First-principles data

DFT (r2SCAN) gives BaNd2CoS5 (space group I4/mcm) an avg. Bader charge (Ba) of 1.54 e, an avg. Bader charge (Nd) of 1.94 e, an avg. Bader charge (Co) of 0.89 e and an avg. Bader charge (S) of -1.26 e.
DFT (r2SCAN) gives monoclinic Al13Co4 (space group C2/m) an avg. Bader charge (Co) of -4.86 e and an avg. Bader charge (Al) of 1.49 e.
DFT (r2SCAN) predicts that Al8Co4Sc (space group I4/mmm) has an avg. Bader charge (Sc) of 1.51 e, an avg. Bader charge (Co) of -2.74 e and an avg. Bader charge (Al) of 1.18 e.
DFT (r2SCAN) gives NbO2 (space group P21/c) an avg. Bader charge (Nb) of 2.47 e.
DFT (r2SCAN) predicts that SrMn2AsN2 (space group P-1) has an avg. Bader charge (Sr) of 1.57 e, an avg. Bader charge (Mn) of 1.11 e, an avg. Bader charge (As) of -1.04 e and an avg. Bader charge (N) of -1.38 e.
DFT (r2SCAN) gives CuNpS5Sr2 (space group Cmc21) an avg. Bader charge (Sr) of 1.55 e, an avg. Bader charge (Cu) of 0.54 e, an avg. Bader charge (Np) of 1.99 e and an avg. Bader charge (S) of -1.13 e.
DFT (r2SCAN) predicts that Ni2Pd13 (space group P-1) has an avg. Bader charge (Ni) of 0.43 e and an avg. Bader charge (Pd) of -0.07 e.
DFT (r2SCAN) gives PaS6U2 (space group Immm) an avg. Bader charge (Pa) of 2.36 e, an avg. Bader charge (U) of 2.10 e and an avg. Bader charge (S) of -1.09 e.
r2SCAN+rVV10 gives AuCsPuTe3 (space group P21/m) an avg. Bader charge (Cs) of 0.77 e, an avg. Bader charge (Au) of -0.37 e, an avg. Bader charge (Pu) of 1.61 e and an avg. Bader charge (Te) of -0.67 e.
r2SCAN+rVV10 gives F5Np (space group I4/m) an avg. Bader charge (Np) of 3.04 e and an avg. Bader charge (F) of -0.61 e.
r2SCAN+U predicts that CaNi2O10P2 (space group Fddd) has an avg. Bader charge (Ca) of 1.68 e, an avg. Bader charge (Ni) of 1.45 e, an avg. Bader charge (P) of 3.88 e and an avg. Bader charge (O) of -1.23 e.
r2SCAN+rVV10 predicts that C9H4Ag2N2O3 (space group C2/c) has an avg. Bader charge (H) of 0.09 e.
DFT (r2SCAN) predicts that YSc5In2 (space group Pbam) has an avg. Bader charge (Sc) of 0.76 e.
r2SCAN+rVV10 gives C13H11NSSe (space group P-1) an avg. Bader charge (H) of 0.07 e.
DFT (r2SCAN) predicts that La5GaGe2 (space group I4/mcm) has an avg. Bader charge (La) of 1.04 e, an avg. Bader charge (Ga) of -1.92 e and an avg. Bader charge (Ge) of -1.64 e.
DFT (r2SCAN) predicts that Ba4AgAu (space group P4/mmm) has an avg. Bader charge (Ba) of 0.97 e, an avg. Bader charge (Ag) of -1.77 e and an avg. Bader charge (Au) of -2.11 e.
r2SCAN+U+rVV10 gives Co3O8Te (space group C2/m) an avg. Bader charge (Co) of 1.56 e, an avg. Bader charge (Te) of 3.31 e and an avg. Bader charge (O) of -1.00 e.
DFT (r2SCAN) predicts that NiPt3 (space group Pmm2) has an avg. Bader charge (Ni) of 0.52 e and an avg. Bader charge (Pt) of -0.17 e.
DFT (r2SCAN) predicts that S6Ta3Ti (space group P6322) has an avg. Bader charge (Ti) of 1.63 e, an avg. Bader charge (Ta) of 1.63 e and an avg. Bader charge (S) of -1.08 e.
DFT (r2SCAN) gives AgF6RbRu (space group P312) an avg. Bader charge (Rb) of 0.94 e, an avg. Bader charge (Ag) of 0.82 e, an avg. Bader charge (Ru) of 2.20 e and an avg. Bader charge (F) of -0.66 e.
r2SCAN+U gives CeF6Mo (space group P312) an avg. Bader charge (Ce) of 2.38 e, an avg. Bader charge (Mo) of 2.20 e and an avg. Bader charge (F) of -0.76 e.
DFT (r2SCAN) gives Cr2NiPd8 (space group C2/m) an avg. Bader charge (Cr) of 0.96 e, an avg. Bader charge (Ni) of 0.39 e and an avg. Bader charge (Pd) of -0.29 e.
DFT (r2SCAN) gives NbTi8 (space group I4/mmm) an avg. Bader charge (Ti) of 0.28 e.
r2SCAN+rVV10 gives Ba2GeRh (space group R3m) an avg. Bader charge (Ba) of 0.82 e, an avg. Bader charge (Rh) of -1.06 e and an avg. Bader charge (Ge) of -0.58 e.